Computed values

crystal; space group; system; method; remark; result
amorphous 2:1:2 indium-gallium-zinc oxide; -; "Zn atom (bonded to 4 O; 3.22 Å from the defect) at interstitial H (charge -1; as H on metal; nearest metals In at 1.8 Å, Zn at 1.8 Å, In at 3.0 Å, Zn at 3.1 Å and Zn at 3.2 Å)"; r2SCAN meta-GGA; "such values missed their lab check; a learned potential made the glass; usually not the lowest form at this charge; the sign means little, as η is near 1"; "⁶⁷Zn quadrupolar coupling constant C_Q 21.8 MHz; quadrupolar asymmetry 0.94"
(01-12) face of α-AlF3 after addition of one AlF3 formula unit; -; reaction Al(C2H5)2* + F* → AlF(C2H5)2(g) at the added Al atom (originally bonded to 5 F), 1.92 nm² surface cell; ωB97M-V//r2SCAN+rVV10; "not checked against measurements; a state may be metastable"; desorption energy of the etching product 2.99 eV
C54 TiSi2(001) roughened by 0.5 monolayer of its own atoms on random lattice sites; -; mean of 2 samples, 157 Å² surface cell, with a the shortest axis and c the longest; LAK + Boltzmann transport; "the same calculation in r2SCAN missed its lab check on pure metals; the bare face reconstructs in this cell"; "surface diffuseness 1 − p (0 = fully specular) 0.777; one surface's contribution to (ρ − ρ0)d in a thick film, averaged over all current directions 12.72 μΩ cm nm; Δρ·d per surface, thick-film limit, I ∥ [100] 14.63 μΩ cm nm; Δρ·d per surface, thick-film limit, I ∥ [010] 10.77 μΩ cm nm"
Ga on Ti's site in amorphous Ti42C17N41; -; mean over sites; PBEsol on r2SCAN geometries; "not checked against measurements; a learned potential made the glass; some hops end in hardly any well; sites were chosen for an easy hop of the host's atom"; activation barrier for a jump into an adjacent vacant Ti site 0.65 eV
oxidative addition reaction IrCl(CO)2 + SiH2Cl2 → Ir(SiH2Cl)Cl2(CO)2 in the gas phase; -; -; ωB97M-V//ωB97X-D3(BJ); -; "κ_Eck at 100 °C for the highest-lying TS 1; κ_Eck at 200 °C for the highest-lying TS 1; κ_Eck at 300 °C for the highest-lying TS 1; κ_Eck at 400 °C for the highest-lying TS 1"
NCO + H⁻ channel of DEA to gaseous HNCO; -; parent molecule: isocyanic acid; r2SCAN-D4//ωB97X-D3(BJ); not checked against measurements; thermochemical threshold Eth(0 K) 3.93 eV
substrate-free HfO2 film 5 cation layers thick, cut parallel to the (111) plane of the monoclinic P21/c crystal; -; H2O coverage of 3 per 49 Å² on each side; r2SCAN+rVV10; "not checked against measurements; sensitive to the arrangement of H; the k-mesh can miss a band edge"; "energy from the valence band maximum to the vacuum level (average of both surfaces) 6.70 eV; electron affinity E_vac − EC (avg. of both sides) 1.97 eV; calculated bandgap (counting any surface states) 4.72 eV"
ordered Hf0.5Zr0.5O2; P2_1, monoclinic; In incorporated on the Zr sublattice (In_Zr), ordered alloy; r2SCAN meta-GGA; -; "unpaired-electron count n_unp at a net charge of +1 0.0; unpaired-electron count n_unp at a net charge of 0 1; unpaired-electron count n_unp at a net charge of -1 0.0"
InGaZnO4 (R3m) with Si on 6.25% of the Ga sites (7.7×10²⁰ cm⁻³); -; crystal with Ga and Zn in separate layers, periodic array of neutral dopants, at the undoped r2SCAN lattice, no spin-orbit coupling; r2SCAN meta-GGA; not checked against measurements; EF − EC 1.000 eV
the reaction MoO2Cl2* → MoO2Cl* + Cl* on Si-terminated tetragonal MoSi2(112) precovered with 4.8 Cl per nm²; -; 1.24 nm² cell; rev-vdW-DF2; "the surface itself rearranges; the layer rearranges into a higher form than its reference, and a lower one may exist"; "length of the breaking Mo-Cl bond in the transition state 3.26 Å; absolute value of the transition-state imaginary frequency, frozen slab 54 cm^-1; net QTAIM charge on the adsorbate in the transition state -2.73 e; E_ZPE(TS) − E_ZPE(IS) -0.01 eV"
gas-phase protolysis Ni(acac)2 + HCl → Ni(acac)Cl + Hacac; -; Hacac: acetylacetone (enol), acac: acetylacetonate; PW6B95-D3(BJ)//ωB97X-D3(BJ); "the same calculation in ωB97M-V missed its lab check on transition metals' reaction enthalpies; a ground state's spin is unsure"; H(products) − H(reactants) at 298 K 25.4 kJ mol⁻¹
HCl adsorbed on bare Al(111); -; coverage 0.91 per nm², intact; vdW-DF2; "the same calculation in r2SCAN+rVV10 missed its lab check; at best metastable, as a reacted form is lower in r2SCAN+rVV10"; adsorption energy, defined as E(adsorbate/surface) − E(surface) − E(free adsorbate) -0.18 eV
(0001) surface of β-Si3N4 bearing 6.0 NH2 and 6.0 NH per square nanometer; -; "band of the antisymmetric C-H stretch of CH3 bonded to N (the higher in wavenumber of 2 such; 3 modes per cell) at the reacting site after the step N-H* + SiMe2(NMe2)2 → N-SiMe(NMe2)2* + CH4, cell area 1.5 nm²"; r2SCAN+rVV10; "such values missed their lab check in r2SCAN+rVV10; the product may have lower forms"; "harmonic vibrational frequency (intensity-weighted average) 3096 cm^-1; anharmonic frequency (Morse estimate) 2963 cm^-1; harmonic vibrational frequency upon H-to-D isotopic substitution 2289 cm^-1"
gaseous CH3CH2CH2CO; -; -; ωB97M-V//ωB97X-D3(BJ); not checked against measurements; EA (adiabatic) 0.42 eV
non-crystalline Ga-Zn oxide of metal composition Ga:Zn = 2:1; -; "O atom (bonded to 2 Ga and 1 Zn; 3.26 Å from the defect) at an O vacancy holding one H (charge -1; as H on metal; the missing O was bonded to 2 Ga and 2 Zn; nearest metals Ga at 1.1 Å, Ga at 1.7 Å, Zn at 2.5 Å, Ga at 3.2 Å and Zn at 3.4 Å)"; r2SCAN meta-GGA; "not checked against measurements; a learned potential made the glass; metals trap two of the electrons, and in HSE06 such forms are almost never as stable as charge +1; includes a lasting rearrangement of the glass; without the cell's charged background, about 0.2 eV higher per unit of positive charge; with the core hole its sign may differ"; "O 1s binding energy shift in the initial-state approximation, relative to the O mean in the pristine film -0.04 eV; defect-induced initial-state shift in the O 1s binding energy of the same atom -0.12 eV"
a free-standing (001) film of 3 cation layers cut from anatase (I41/amd) TiO2; -; bare; one-shot HSE06 on r2SCAN+rVV10 orbitals and geometries; "not checked against measurements; one-shot gaps come out too wide in this compound; the k-mesh can miss a band edge"; "electron affinity E_vac − EC (avg. of both sides) 3.42 eV; calculated bandgap (counting any surface states) 4.10 eV"
gaseous Ni(CO)2(CNMe); -; name: dicarbonyl(methyl isocyanide)nickel; binary-encounter-Bethe (BEB) theory on Hartree-Fock orbitals with an ωB97M-V threshold; "not checked against measurements; its ionization threshold is unsure; Hartree-Fock's electronic state may differ from DFT's"; "total electron impact ionisation cross-section at 8 eV 0.0778 Å²; total electron impact ionisation cross-section at 10 eV 0.285 Å²; total electron impact ionisation cross-section at 12 eV 0.616 Å²; total electron impact ionisation cross-section at 15 eV 1.30 Å²; total electron impact ionisation cross-section at 20 eV 3.37 Å²; total electron impact ionisation cross-section at 30 eV 7.68 Å²"
gaseous GeH2(PMe3)⁺; -; doublet, cation of: dihydrido(trimethylphosphine)germanium; ωB97X-D3(BJ); -; vibrational zero-point energy 3.544 eV
surface step Ti(NH)Br2* + H* → Ti(NH)Br* + HBr* on the N/Ti-terminated (100) face of TiN; -; -; harmonic transition-state theory on optB88-vdW//rev-vdW-DF2; "the same calculation in rev-vdW-DF2 missed its lab check on barriers; freeing the products takes more than this barrier; only an estimate, as no saddle converged; a reactant or product has no intact minimum"; "log10 k_fwd (s⁻¹ per site, unit coverages) at 200 °C -12.4; log10 k_fwd (s⁻¹ per site, unit coverages) at 300 °C -8.0; log10 k_fwd (s⁻¹ per site, unit coverages) at 400 °C -4.8"
pristine (0001) facet of α-phase Al2O3; -; "surface Al atom (bonded to 3 O, and to O of the adsorbate; 0.3 Å above the adsorbate-free surface's top heavy atom) beside intact adsorbed EtCOOH, areal coverage of 0.73 per square nanometer"; PBEsol ΔSCF on r2SCAN+rVV10 geometries; "its calibration, in a metal, may not carry over; at best metastable, as a reacted form is lower"; Al 2p3/2 core-level binding energy (CLBE, from the surface's pre-adsorption vacuum level, aligned to one measured peak) 78.47 eV
amorphous InGaZnO4 (a-InGaZnO4); -; "O atom (bonded to 2 In, 1 Ga and 1 Zn; 3.89 Å from the defect) at interstitial H (charge -1; as a hydroxyl; nearest metals Ga at 2.5 Å, Zn at 2.7 Å, In at 3.0 Å, In at 3.2 Å and Zn at 3.6 Å)"; LAK on r2SCAN geometries; "such values missed their lab check; a learned potential made the glass; metals trap two of the electrons, and in HSE06 such forms are almost never as stable as charge +1; includes a lasting rearrangement of the glass"; nuclear quadrupole coupling constant C_Q of ¹⁷O -3.07 MHz
centrosymmetric orthorhombic (Pbcn) ZrO2 with Sn dopants on 18.8% of the metal sites; -; stress-free, Zr26Sn6O64 SQS supercell, one configuration; DFT (PBEsol); not checked against measurements; relative energy (polar Pca2_1 phase = 0) 35.7 meV per formula unit
zinc-blende aluminium phosphide; F-43m, cubic; C incorporated on the P sublattice (C_P), q = -1, defect density 1×10²⁰ cm⁻³, without phonon-carrier scattering; HSE06 (partly with r2SCAN force constants) + T-matrix and Boltzmann transport; "the same calculation in r2SCAN missed its lab check on dopants that give free carriers; the defect's scattering is probably a little low"; "mean inverse phonon lifetime at 1 THz from defect-induced force-constant changes alone 0.018 ns⁻¹; mean inverse phonon lifetime at 1.5 THz from defect-induced force-constant changes alone 0.12 ns⁻¹; mean inverse phonon lifetime at 2 THz from defect-induced force-constant changes alone 0.55 ns⁻¹; mean inverse phonon lifetime at 3 THz from defect-induced force-constant changes alone 5.3 ns⁻¹; mean inverse phonon lifetime at 4 THz from defect-induced force-constant changes alone 29 ns⁻¹; mean inverse phonon lifetime at 6 THz from defect-induced force-constant changes alone 120 ns⁻¹"
an isolated pair of neutral Al and Sc atoms; -; lowest electronic state found, relative to the separate atoms; scalar-relativistic ωB97M-V; not checked against measurements; "interaction energy at a separation of 0.15 Å 9680.3 eV; interaction energy at a separation of 0.2 Å 5548.2 eV; interaction energy at a separation of 0.25 Å 3492.6 eV; interaction energy at a separation of 0.3 Å 2381.9 eV; interaction energy at a separation of 0.35 Å 1698.2 eV; interaction energy at a separation of 0.4 Å 1195.5 eV"
otherwise clean silicon (001)-(2×1) surface whose top atomic layer is germanium; -; "reaction GeH2* → Ge* + H2(g) (elimination from an adsorbed fragment; the group's H leaves with one of its own H atoms) bridging neighbouring atoms of two dimers in one row (Ge and Ge), 2.36 nm² surface cell"; r2SCAN+rVV10; "not checked against measurements; other bonds change too; the surface rearranged as it relaxed"; "overall reaction energy, products separated 0.24 eV; ΔE_rxn (adsorbed products, before desorption) 0.23 eV; energy needed to release the adsorbed product into the gas phase 0.02 eV"
4H-silicon carbide; -; Pb incorporated on the C sublattice (Pb_C), 4H, hexagonal carbon site, neutral charge state, defect density 1e20 cm⁻³; PBEsol (partly with r2SCAN force constants) + T-matrix and Boltzmann transport; "the same calculation in r2SCAN missed its lab check; from a small supercell, whose images affect the defect strongly"; "300 K lattice thermal conductivity k⊥c 120 W/m-K; lattice thermal conductivity along the c axis at 300 K 109 W/m-K"
V_O defect in the interface region of a-HfO2 on a-InGa3Zn2O8; -; a-HfO2 side of interface 1, d = 1.0 Å; HISS; "one site in one model; one charge is only metastable; the same calculation in HSE06 missed its lab check"; ε(+1/0) − E_VBM, a-InGa3Zn2O8 4.61 eV
a-SiO2 with a surface OH coverage of 4.1 per nm²; -; "reaction Ru(acac)2(CO)2 → Ru(acac)2(CO)* + CO (Ru(acac)2(CO)2 = bis(acetylacetonato)dicarbonylruthenium) at a full inhibitor layer of bis(dimethylamino)dimethylsilane (bound by SiMe2(NMe2)2 + H* → SiC4H12N* + C2H7N; 2.1 per nm²), less one molecule per cell,, 1.45 nm² supercell, gas pressure 10 Pa"; transition-state theory on rev-vdW-DF2//r2SCAN+rVV10; "not checked against measurements; an unconfirmed saddle; one patch of a glass that a learned potential made; the reference layer relaxed to a lower form; the slab has a lower form; with estimated vibrations"; log10 of the forward rate constant from the adsorbed state (s⁻¹) at 250 °C -13.1
Ge-substituted ZrO2 (monoclinic, P21/c) with a Ge cation fraction of 6.25%; -; stress-free, Zr30Ge2O64 SQS supercell, one configuration; r2SCAN+rVV10; not checked against measurements; ε∞ (mean) 4.83
AlN(10-10), with one OH on each top Al and one H on each top N; -; reaction O-H* + HfCl4 → O-HfCl3* + HCl (first ligand exchange), 0.93 nm² cell; RPBE//r2SCAN+rVV10; "r2SCAN+rVV10 missed its lab check on barriers; a lower path may exist; other bonds change too"; Ea,overall incl. desorption (largest energy increase from any state to a later one) 0.98 eV
gaseous NiI⁺; -; cation of: nickel monoiodide; ωB97M-V//ωB97X-D3(BJ); a ground state's spin is unsure; spin multiplicity of the lowest electronic state 3
elementary step HCOO* + * → HCO* + O* on W(110); -; -; harmonic transition-state theory on rev-vdW-DF2; "this method missed its lab check on barriers; the saddle has no imaginary mode on a rigid slab; the saddle is mainly another motion than the bond's breaking"; "log10 of the forward rate constant in s⁻¹ at 200 °C 11.1; log10 of the forward rate constant in s⁻¹ at 300 °C 11.5; log10 of the forward rate constant in s⁻¹ at 400 °C 11.7; log10(k_rev/s⁻¹) at 300 °C, per site at unit coverages -3.9"